First-principles data

Q: What does r2SCAN give for an O atom (bonded to 3 Ga; 2.57 Å from the defect) at an O vacancy holding one H (charge -1; as H on metal; the missing O was bonded to 2 In and 2 Ga; nearest metals In at 1.6 Å, In at 2.1 Å, Ga at 2.2 Å, Ga at 2.3 Å and Zn at 3.4 Å) in a-In–Ga–Zn–O with cation ratio In:Ga:Zn = 2:3:1 (remark: such values missed their lab check; a learned potential made the glass; metals trap two of the electrons, and in HSE06 such forms are almost never as stable as charge +1)?
A: The nuclear quadrupole coupling constant C_Q of ¹⁷O is 4.31 MHz and the asymmetry parameter of the nuclear quadrupole interaction is 0.61.

Q: What does HSE06-D3(BJ)//r2SCAN+rVV10 give for the reaction O-Mn(iPr-amd)* + NH3 → O-Mn(NH2)* + HiPr-amd (co-reactant's ligand exchange; following O-H* + Mn(iPr-amd)2 → O-Mn(iPr-amd)* + HiPr-amd; the grafted Mn is bonded to one O and one OH of the surface; iPr-amd = N,N'-diisopropylacetamidinato) on hydroxylated (101) surface of α-cristobalite SiO$_2$, 4.9 OH nm⁻², all single silanols (1.63 nm² cell) (remark: not checked against measurements)?
A: The pre-reaction adsorption energy, negative when bound is -0.85 eV, the energy of reaction from isolated reactants to isolated products, at the best site identified is 0.95 eV and the pre-desorption reaction energy, from separated reactants to adsorbed products is 0.05 eV.

Task: estimate the r2SCAN on PBEsol geometries result for randomly placed Ta atoms on W sites in W [Im-3m] (12.0 per 100 lattice sites).
Answer: N(E$_F$) 0.34 states/(eV atom)

Q: What does HSE06 ΔSCF on r2SCAN+rVV10 geometries give for an O atom (bonded to C) of intact adsorbed CO on bare Si0.5Ge0.5(100), with buckled dimers (p(2×2)) (coverage 0.82 per nm²) (remark: one random arrangement of the alloy; less sure, as electrons probably drifted into a level that the hole pulls down)?
A: The O 1s core ionization energy (relative to the vacuum level of the surface with no adsorbate, calibrated using one experimental peak) is 538.41 eV.

Q: What does PBEsol on HSE06 geometries give for In on Hf's site next to interstitial Li in monoclinic HfO2 [P21/c] (charge +1, spin 1/2, about C1 symmetry, nucleus: O with 2 Hf at 2.06 to 2.13 Å, 1 Li at 2.13 Å and 1 In at 2.15 Å, 4.95 Å from the atom with the most spin)?
A: The isotropic ¹⁷O HFCC is -3.58 MHz, the axial component of the ¹⁷O hyperfine tensor, (A∥ − A$_{iso}$)/2 is -4.53 MHz and the net spin within the atom's Voronoi cell is 0.028 electrons.

Task: estimate the PBEsol result for a single indium adatom at an A-type step, with its square microfacet, on Pd(111) (remark: the same calculation in r2SCAN+rVV10 missed its lab check on metal adatoms).
Answer: E$_{ads}$(step foot) relative to the gas-phase atom (negative = exothermic) -4.826 eV

Q: What does HISS give for an interstitial O2 molecule in amorphous InGaZnO4 (cooled at 3 K/ps) (mean over sites beside voids) (remark: a learned potential made the glass; not checked against measurements; it may sooner change its charge at most sites; a lower hop is often missed; one hop doesn't show how mobile it is; the sites that gave a value needn't be typical)?
A: The lowest single-hop migration barrier of O$_2$ in charge state 0 is 1.82 eV.

Task: estimate the B3LYP-D4/C-PCM result for the third transition state in the aqueous cleavage of the Ta-O bond of TaO(OH)2-OTaO(OH)2 (a cluster model of Ta2O5) by oxalic acid (3 further explicit waters, etchant at 1 mol/L, a path on which the metal first binds the new group; at this point: 2 H transfers).
Answer: interatomic distance r(Ta-O) for the bond to the departing group 2.006 angstrom and magnitude of the unstable-mode frequency 688 1/cm

Q: What does LAK on r2SCAN geometries give for a Ga atom (with a share of the trapped electrons; neighbours O at 1.88, 2.00, 2.08 and 2.13 Å; nearest metal In at 2.86 Å; 1.88 Å from the defect) at an O vacancy holding one H (charge -1; as H on metal; the missing O was bonded to 2 In and 1 Ga; nearest metals In at 1.9 Å, Ga at 1.9 Å, In at 2.4 Å, Zn at 2.6 Å and Zn at 3.3 Å) in a-In–Ga–Zn–O with cation ratio In:Ga:Zn = 2:1:3 (remark: such values missed their lab check; a learned potential made the glass; it may ionize in a larger cell; metals trap two of the electrons, and in HSE06 such forms are almost never as stable as charge +1; the sign means little, as η is near 1)?
A: The nuclear quadrupole coupling constant C_Q of ⁷¹Ga is -14.2 MHz and the asymmetry parameter of the nuclear quadrupole interaction is 0.93.

Q: What does r2SCAN give for interstitial H paired with Zr replacing Y ($\mathrm{H_{i}}$–$\mathrm{Zr_{Y}}$) in cubic yttrium(III) oxide [Ia-3] (charge 0, C1 symmetry, atom: the defect's H, with 4 Y and 6 O as neighbours)?
A: The highest local vibrational mode (LVM) frequency with only this atom allowed to move is 1158 1/cm, the Einstein wavenumber along the intermediate principal axis (all other atoms fixed) is 1097 1/cm and the lowest principal Einstein frequency of the atom with the rest of the lattice held fixed is 914 1/cm.

Q: What does r2SCAN ΔSCF on r2SCAN+rVV10 geometries give for a C atom (bonded to 2 H, N and C; C-N 1.49 Å, C-C 1.52 Å; one of 2 alike) of intact adsorbed SiH2(NEt2)2 on (2×2)-O/Ru(0001) (0.25 ML, hcp hollow) (coverage 0.57 per nm²) (remark: its lab check passed, but had no case like this; partly dissociated, with a bond stretched by over 18%; at best metastable, as a reacted form is lower; a bond of the surface opens)?
A: The C 1s binding energy (referenced to the Fermi level, calibrated to one measured line) is 285.80 eV.

Task: estimate the HSE06 + one-dimensional multiphonon theory result for a vacancy on the Ga sublattice paired with Mg replacing Ga (VGa–MgGa) in monoclinic gallia (on the Ga site with 4 O neighbours at a mean 1.84 Å and the Ga site with 6 O neighbours at a mean 2.00 Å, net spin 1 μB at charge +1 and 2 μB at charge 0, in a metastable form at charge +1 and 0) (remark: the same atoms are lower as another defect; may be a broken-symmetry spin state; one charge is never the lowest (negative U); the pair isn't bound at some charges; the carrier's state changes on the way, so the curve is extrapolated; the carrier changes its orbital on the way; from an extrapolated curve; other routes probably dominate; such values missed their lab check badly, and real capture can be far faster).
Answer: σ$_n$(T = 300 K) for direct multiphonon capture of an electron at a defect of charge +1 5.6e-23 cm², σ$_n$(T = 150 K) for direct multiphonon capture of an electron at a defect of charge +1 4.2e-24 cm², σ$_n$(T = 450 K) for direct multiphonon capture of an electron at a defect of charge +1 1.1e-21 cm², direct multiphonon electron capture coefficient at 300 K for the defect in charge state +1 1.3e-15 cm³/s and thermal activation energy of σ$_n$ near 300 K, electron capture at q = +1 0.16 eV

Task: estimate the r2SCAN on HSE06 geometries result for S at a substitutional site paired with C at a substitutional site (SGe–CGe) in germanium-I (at the measured lattice, charge +1, spin 1/2, about C3v symmetry, nucleus: Ge with 1 C at 2.00 Å and 3 Ge at 2.46 to 2.50 Å, 2.0 Å from the atom with the most spin, mean of 3 alike) (remark: the isotropic part lacks core polarization).
Answer: isotropic component of the germanium-73 hyperfine tensor 8.74 MHz and anisotropic ⁷³Ge hyperfine coupling constant b (A∥ = a + 2b) -0.66 MHz

Task: estimate the r2SCAN result for cleavage through a sheet of In on Cu sites in the (111) plane of cubic copper (Cu) [Fm-3m] (6.03 In per nm² or 1 per 3 primitive cells of the plane, neutral cell, cut between atomic planes 2.06 Å apart) (remark: not checked against measurements).
Answer: relaxed W$_{sep}$ (total for the two surfaces) 1.907 J/m^2

Q: What does HSE06 on r2SCAN+rVV10 geometries give for the ZrSSe-on-GaSe heterobilayer in the AbbA BcA stacking, ZrSSe planes S-Zr-Se bottom to top (sites lettered from the bottom, anions in capitals, strained to a common lattice) (remark: not checked against measurements)?
A: The calculated bandgap energy is 1.3 eV.

Q: What does optB88-vdW//rev-vdW-DF2 give for the step Ir(acac)3* → Ir(CH$_3$C(O)CC(CH$_3$)O)(acac)2* + H* on the (111) face of iridium precovered by 23.0 B atoms per nm² (1.61 nm² cell, acac: acetylacetonate) (remark: the same calculation in rev-vdW-DF2 missed its lab check on clean surfaces' barriers; the layer has a lower arrangement that the search missed; the barrier may be too high, as the path starts above the reactants' lowest state; the search may have missed a lower arrangement of the layer)?
A: The energy barrier for the surface reaction from the adsorbed initial state is 1.62 eV, the saddle-point energy with respect to the gaseous reactant is -0.52 eV and the transition-state energy relative to that on the clean surface, both referenced to the gas phase is 1.13 eV.